Calculated properties

| Crystal | System | Method | Remark | Result |
|---|---|---|---|---|
| β-Si3N4(0001) substrate with reactive-site densities of 6.0 NH2/nm² and 6.0 NH/nm² | reaction N-Hf(NMe2)3* + NH3 → N-Hf(NH2)(NMe2)2* + HNMe2 (co-reactant's ligand exchange; following N-H* + Hf(NMe2)4 → N-Hf(NMe2)3* + HNMe2; the grafted Hf is bonded to one NH and one NH2 of the surface), cell cross-section 1.50 nm² parallel to the surface | rev-vdW-DF2//r²SCAN+rVV10 | r2SCAN+rVV10 missed its lab check on barriers | ΔE‡ (from the adsorbed state) 0.88 eV; transition-state energy relative to the separated reactants 0.22 eV; reverse activation energy from the adsorbed products 0.35 eV |
| Si(001) 2×1 surface without co-adsorbates | reaction SiCl3* → SiCl2* + Cl* (decomposition of an adsorbed fragment; the group's Cl moves to a surface Si atom that is two bonds from its site, and its Si atom bonds to a surface Si atom that is two bonds from its site) at the two atoms of one dimer (Si-SiCl3 and Si-Cl), cell cross-section 2.36 nm² parallel to the surface | r²SCAN+rVV10 | this method missed its lab check on barriers; a state with two lone dangling bonds may have a lower, spin-polarized form | E_act 0.89 eV; activation energy of the reverse reaction 1.54 eV |
| α-cristobalite SiO2(101) with 4.9 × 10¹⁴ F atoms per cm² | ligand transfer F* + AlCl(CH3)2 → CH3* + AlFCl(CH3), which hands CH3 to a top Si atom (originally bonded to 3 O and 1 F), simulation cell with a 1.63 nm² cross-section parallel to the surface | ωB97M-V//r²SCAN+rVV10 | r2SCAN+rVV10 missed its lab check on barriers; a higher saddle may lie on the way | barrier height measured from the adsorbed state 0.90 eV; transition-state energy relative to the separated reactants 0.30 eV; reverse barrier height referenced to an intermediate 1.61 eV; highest overall barrier between any state and a later state, with the desorption step counted 0.90 eV |
| pristine wurtzite ZnO(10-10) | ligand transfer O* + CF4 → O-CF3* + F*, which hands F to a top Zn atom (originally bonded to 3 O), simulation cell with a 1.34 nm² cross-section parallel to the surface | r²SCAN+rVV10 | not checked against measurements | barrier height measured from the adsorbed state 2.16 eV; transition-state energy relative to the separated reactants 1.82 eV; activation energy of the reverse reaction 3.51 eV; overall barrier (largest rise from any state to a later one) 2.16 eV |